Computed values

WC predicts that CoNiSi2 in Pmm2 (remark: doubtful: it includes the strain energy of another functional's geometry) has a formation energy from the elements of -0.52 eV/atom. r2SCAN+SOC predicts that TiGe in I-4m2 (remark: doubtful: it includes the strain energy of another functional's geometry) has a formation energy from the elements of -0.34 eV/atom. GGA-PBE predicts that TiWO5 in Pmn21 (remark: doubtful: it includes the strain energy of another functional's geometry) has a formation energy from the elements of -2.42 eV/atom. PBE+D3(BJ) gives zinc monoselenide (ZnSe) in P63/mmc a formation energy from the elements of -0.41 eV/atom. Experiment gives ZnSe (F-43m) a formation enthalpy of -38 kcal/mol (298 K). GGA-PBE gives ZrGeO4 in P4/mmm (remark: doubtful: it includes the strain energy of another functional's geometry) a formation energy from the elements of -2.07 eV/atom. r2SCAN+rVV10 gives MoVS4 in P-3m1 (remark: doubtful: it includes the strain energy of another functional's geometry) a formation energy from the elements of -1.07 eV/atom. SCAN gives Hf4Al2CN in P-3m1 (remark: doubtful: it includes the strain energy of another functional's geometry) a formation energy from the elements of -1.00 eV/atom. PET-OMat-S (machine-learned potential) predicts that TiTaNbC3 in P-3m1 (P-3m1 atomic arrangement with 33% mixed pairs) has a formation energy from the elements of -0.71 eV/atom. r²SCAN gives CdYPd in P-62m (remark: doubtful: it includes the strain energy of another functional's geometry) a formation energy from the elements of -0.73 eV/atom. PBE+D3(BJ) gives Bi5SbTe6 in P3m1 a formation energy from the elements of -0.18 eV/atom. DFT-LDA gives Zr3Te4 in R-3m (remark: doubtful: it includes the strain energy of another functional's geometry) a formation energy from the elements of -0.63 eV/atom. GGA-PBEsol gives RuCoNiGe6 in Imm2 a formation energy from the elements of -0.18 eV/atom. DFT-LDA predicts that Sn2C3 in R3m (remark: doubtful: it includes the strain energy of another functional's geometry) has a formation energy from the elements of 1.24 eV/atom. MS2 predicts that W2MoC3Si3 in I4mm (remark: doubtful: it includes the strain energy of another functional's geometry) has a formation energy from the elements of 0.48 eV/atom. DFT-LDA gives TiNb3Ir8 in P-4m2 (remark: doubtful: it includes the strain energy of another functional's geometry) a formation energy from the elements of -0.20 eV/atom. GGA-PBEsol predicts that SnWO5 in Pm has a formation energy from the elements of -1.83 eV/atom. GGA-PBEsol predicts that TiSiC2 in P3m1 has a formation energy from the elements of -0.14 eV/atom. MACE-MPA-0 (machine-learned potential) gives titanium monosulphide (TiS) in R-3m (remark: doubtful: it relaxed to a cell whose proportions differ from the given one's by over 8%) a formation energy from the elements of -1.37 eV/atom. In the lab, TiS (P63/mmc) shows a formation enthalpy of -65 kcal/mol (298 K). GGA-PBEsol gives VMn2Sn in Ama2 (remark: doubtful: it includes the strain energy of another functional's geometry) a formation energy from the elements of 0.03 eV/atom. PET-OMAD-S (machine-learned potential) predicts that RbAu3Se2 in P-3m1 has a formation energy from the elements of -0.36 eV/atom. GGA-PBEsol gives NiAuSn6Bi2 in C2 a formation energy from the elements of -0.10 eV/atom. r²SCAN gives InGeSbTe4 in I-4m2 a formation energy from the elements of -0.08 eV/atom. WC gives Ru3Ni in P-6m2 a formation energy from the elements of 0.07 eV/atom. r2SCAN+SOC gives CdPbSe2 in P3m1 (remark: doubtful: it includes the strain energy of another functional's geometry) a formation energy from the elements of -0.53 eV/atom. r2SCAN+rVV10 predicts that Cd4S3Te in R-3m (remark: doubtful: it includes the strain energy of another functional's geometry) has a formation energy from the elements of -0.64 eV/atom. PET-OMat-S+D3(BJ) (machine-learned potential) gives ordered Ga0.5Al0.5Sb in Cm a formation energy from the elements of -0.07 eV/atom. GGA-PBE gives ZrTi2VSi4 in Pmmm a formation energy from the elements of -0.44 eV/atom. rev-vdW-DF2 gives ReSTe in P-6m2 (remark: doubtful: it includes the strain energy of another functional's geometry) a formation energy from the elements of 0.01 eV/atom. GGA-PBE predicts that ordered Sn2.5Si1.5C in Cm has a formation energy from the elements of 0.44 eV/atom. PBE+D3(BJ) gives diantimony tritelluride (Sb2Te3) in Pnma a formation energy from the elements of -0.08 eV/atom. Experimentally, Sb2Te3 (rhombohedral, R-3m) has a formation enthalpy of -56.5 kJ/mol (298 K). PET-MAD-S 1.6 (machine-learned potential) gives SnGe2Si3N8 in Pm a formation energy from the elements of -0.59 eV/atom. GGA-PBE gives K2TaSbO6 in P4/mmm a formation energy from the elements of -2.06 eV/atom.